Computed values

| crystal | symmetry | functional | density of states within about 0.2 eV of the Fermi energy [states/eV per atom] |
|---|---|---|---|
| BaCuSi2 | R-3m | HSE06 | 0.305 |